DFT results

* Sn₂GePb (space group P3m1, no. 156), -3% uniaxial strain along [0001]: SCAN near-Fermi-level density of states (DOS, window half-width ≈ 0.2 eV) 0.157 states/eV per atom, mean magnitude of the group velocity on the Fermi surface 4.114 10⁵ m/s, uniaxial tensile stress (negative in compression) -2.210 GPa
* V₂AgScO₆ (space group I-42m, no. 121): PBEsol near-Fermi-level density of states (DOS, window half-width ≈ 0.2 eV) 0.411 states/eV per atom, DOS spin polarization near E_F 73.41 %, largest local spin magnetic moment μ_spin 0.958 μB
* L12 Pt₃Mn (space group Pm-3m, no. 221): PBEsol near-Fermi-level density of states (DOS, window half-width ≈ 0.2 eV) 0.803 states/eV per atom, mean magnitude of the group velocity on the Fermi surface 4.112 10⁵ m/s, DOS spin polarization near E_F 28.35 %, largest local spin magnetic moment μ_spin 3.670 μB; vs observed: ordered moment 3.72 μB (for Mn, Mn site, incompletely ordered alloy, polarized neutron diffraction)
* In (space group Pm-3m): PBEsol near-Fermi-level density of states (DOS, window half-width ≈ 0.2 eV) 0.524 states/eV per atom, mean magnitude of the group velocity on the Fermi surface 13.56 10⁵ m/s, elastic tensor component C11 96.30 GPa, elastic tensor component C12 14.02 GPa, elastic tensor component C44 -5.91 GPa
* MoC (space group P63/mmc): PBE near-Fermi-level density of states (DOS, window half-width ≈ 0.2 eV) 0.375 states/eV per atom, mean magnitude of the group velocity on the Fermi surface 4.242 10⁵ m/s
* V2SeS (space group Imm2): LDA near-Fermi-level density of states (DOS, window half-width ≈ 0.2 eV) 0.828 states/eV per atom, mean magnitude of the group velocity on the Fermi surface 3.075 10⁵ m/s
* V₄TaN₅ (space group P-6m2, no. 187): PBE (remark: doubtful) near-Fermi-level density of states (DOS, window half-width ≈ 0.2 eV) 0.133 states/eV per atom
* beta′-AlNi₂Ti: r²SCAN near-Fermi-level density of states (DOS, window half-width ≈ 0.2 eV) 0.817 states/eV per atom, mean magnitude of the group velocity on the Fermi surface 3.241 10⁵ m/s
* NbCrN₂ (space group R-3m, no. 166): r²SCAN near-Fermi-level density of states (DOS, window half-width ≈ 0.2 eV) 0.479 states/eV per atom, mean magnitude of the group velocity on the Fermi surface 4.509 10⁵ m/s, DOS spin polarization near E_F 31.96 %, largest local spin magnetic moment μ_spin 2.139 μB
* Ca2TaSnO6 (space group P4/mmm): PBEsol near-Fermi-level density of states (DOS, window half-width ≈ 0.2 eV) 0.433 states/eV per atom
* TaMoTe₄ (space group P-6m2, no. 187), +2% biaxial strain in the (0001) plane: PBEsol near-Fermi-level density of states (DOS, window half-width ≈ 0.2 eV) 0.525 states/eV per atom
* NbHfN₂ (space group P-6m2, no. 187): PBE near-Fermi-level density of states (DOS, window half-width ≈ 0.2 eV) 0.349 states/eV per atom, mean magnitude of the group velocity on the Fermi surface 4.528 10⁵ m/s
* CrVB₇C (space group Pm, no. 6): LDA near-Fermi-level density of states (DOS, window half-width ≈ 0.2 eV) 0.117 states/eV per atom
* TiZrN₂ (space group P4/mmm, no. 123): r²SCAN near-Fermi-level density of states (DOS, window half-width ≈ 0.2 eV) 0.420 states/eV per atom, mean magnitude of the group velocity on the Fermi surface 7.234 10⁵ m/s, energy relative to the P-6m2 phase -65.33 meV atom⁻¹
* NiCoFe₂ (space group P4/mmm, no. 123), +1% biaxial strain in the (001) plane: PBEsol near-Fermi-level density of states (DOS, window half-width ≈ 0.2 eV) 1.145 states/eV per atom, mean magnitude of the group velocity on the Fermi surface 2.840 10⁵ m/s, DOS spin polarization near E_F 1.54 %, largest local spin magnetic moment μ_spin 2.309 μB
* fcc gold: r²SCAN near-Fermi-level density of states (DOS, window half-width ≈ 0.2 eV) 0.272 states/eV per atom, mean magnitude of the group velocity on the Fermi surface 14.08 10⁵ m/s
* Pt2PdNiGe4 (space group Pm), -3% uniaxial strain along [001]: PBEsol near-Fermi-level density of states (DOS, window half-width ≈ 0.2 eV) 0.266 states/eV per atom, strain energy 5.935 meV atom⁻¹, uniaxial tensile stress (negative in compression) -4.000 GPa
* SnAsGe₂ (space group Pmm2, no. 25): LDA (remark: doubtful: the k-mesh, or the interpolation on it, may be too coarse) near-Fermi-level density of states (DOS, window half-width ≈ 0.2 eV) 0.388 states/eV per atom
* Sn₂Cd₃Pt₃ (space group Pm, no. 6), +3% uniaxial strain along [001]: PBEsol near-Fermi-level density of states (DOS, window half-width ≈ 0.2 eV) 0.337 states/eV per atom, strain energy 0.825 meV atom⁻¹, uniaxial tensile stress (negative in compression) 0.770 GPa
* NiCoFe₆ (space group Amm2, no. 38), +1% biaxial strain in the (001) plane: PBEsol near-Fermi-level density of states (DOS, window half-width ≈ 0.2 eV) 0.988 states/eV per atom, DOS spin polarization near E_F -39.13 %, largest local spin magnetic moment μ_spin 2.524 μB, average in-plane stress (tensile positive) 3.448 GPa
* AlBP₂ (space group Cm, no. 8): PBE near-Fermi-level density of states (DOS, window half-width ≈ 0.2 eV) 0.194 states/eV per atom
* Cd₃CS (space group Pmmm, no. 47): LDA near-Fermi-level density of states (DOS, window half-width ≈ 0.2 eV) 0.074 states/eV per atom
* Al₂GaBSb₄ (space group P3m1, no. 156): vdW-DF2 near-Fermi-level density of states (DOS, window half-width ≈ 0.2 eV) 0.037 states/eV per atom
* TaRuCa₂O₆ (space group I4/m, no. 87): AM05 near-Fermi-level density of states (DOS, window half-width ≈ 0.2 eV) 0.405 states/eV per atom, DOS spin polarization near E_F -85.51 %, largest local spin magnetic moment μ_spin 0.730 μB
* NiPt₂ZrSi₄ (space group Pm, no. 6), -1.2% uniaxial strain along [001]: r²SCAN near-Fermi-level density of states (DOS, window half-width ≈ 0.2 eV) 0.484 states/eV per atom
* platinum (space group Fm-3m, no. 225): MS2 near-Fermi-level density of states (DOS, window half-width ≈ 0.2 eV) 1.700 states/eV per atom, mean magnitude of the group velocity on the Fermi surface 4.485 10⁵ m/s
* indium(II) telluride (space group Fm-3m, no. 225), -3% uniaxial strain along [001]: PBE near-Fermi-level density of states (DOS, window half-width ≈ 0.2 eV) 0.498 states/eV per atom, mean magnitude of the group velocity on the Fermi surface 8.926 10⁵ m/s, uniaxial tensile stress (negative in compression) -2.334 GPa
* SnReSe4 (space group P2/m): LDA near-Fermi-level density of states (DOS, window half-width ≈ 0.2 eV) 0.781 states/eV per atom, DOS spin polarization near E_F 10.77 %, largest local spin magnetic moment μ_spin 0.336 μB
* GeIn₂S₂Te₂ (space group R3m, no. 160): rev-vdW-DF2 near-Fermi-level density of states (DOS, window half-width ≈ 0.2 eV) 0.517 states/eV per atom
* vanadium(IV) oxide(R): LAK near-Fermi-level density of states (DOS, window half-width ≈ 0.2 eV) 0.428 states/eV per atom, DOS spin polarization near E_F 100 %, largest local spin magnetic moment μ_spin 1.121 μB
* Ta3NbC4 (space group C2/m), -0.8% uniaxial strain along [010]: WC near-Fermi-level density of states (DOS, window half-width ≈ 0.2 eV) 0.340 states/eV per atom
* Bi₂Na₃ (space group C2/c, no. 15), -1.2% uniaxial strain along [100]: r²SCAN (remark: doubtful) near-Fermi-level density of states (DOS, window half-width ≈ 0.2 eV) 0.279 states/eV per atom